crystal, space group, experiment, functional, result
V2ZrH3, C2, -, DFT-r2SCAN, density 5.79 g/cm³; energy above competing phases 49 meV/atom; cohesive energy 4.04 eV/atom; states at Fermi level 0.38 per eV per atom
Hg9O, R-3m, -, r2SCAN+rVV10, density 12.75 g/cm³; energy above competing phases 47 meV/atom; cohesive energy 1.00 eV/atom; states at Fermi level 0.24 per eV per atom
LiZnNbO4, P4122, -, DFT-r2SCAN, density 4.94 g/cm³; energy above competing phases 0 meV/atom; cohesive energy 5.44 eV/atom
AlNaSe2, Fdd2, -, r2SCAN+rVV10, density 3.46 g/cm³; cohesive energy 3.78 eV/atom
zinc hexathiohypodiphosphate (Zn2P2S6), C2/m, "density = 3.24 g/cm³ (monoclinic, calculated from X-ray cell)", r2SCAN+rVV10, density 3.23 g/cm³; energy above competing phases -3 meV/atom; cohesive energy 3.42 eV/atom
BNT (NaBiTi2O6), P4mm, "Na0.5Bi0.5TiO3 (alloy, rhombohedral perovskite, R3c): density = 6.01 g/cm³ (ceramic, X-ray density, powder XRD Rietveld)", DFT-r2SCAN, density 5.56 g/cm³; energy above competing phases 14 meV/atom
Pb2LiNaF6, R3, -, DFT-r2SCAN, density 6.59 g/cm³; energy above competing phases 31 meV/atom; cohesive energy 4.08 eV/atom
TiNi2Zn, Fm-3m, -, DFT-r2SCAN, density 7.80 g/cm³; energy above competing phases -17 meV/atom; cohesive energy 4.28 eV/atom; states at Fermi level 0.66 per eV per atom
BiRbSF2, C2/m, -, r2SCAN+rVV10, density 5.46 g/cm³; cohesive energy 3.65 eV/atom
NbS2ICl, P-1, -, rev-vdW-DF2, density 4.24 g/cm³; energy above competing phases 5 meV/atom
Li2Ni3Si4, P-3m1, -, DFT-r2SCAN, density 4.24 g/cm³; energy above competing phases 129 meV/atom; cohesive energy 4.28 eV/atom; states at Fermi level 0.32 per eV per atom
BiRb2Cl3F2, P2_1/m, -, r2SCAN+rVV10, density 4.22 g/cm³; energy above competing phases 65 meV/atom; cohesive energy 3.44 eV/atom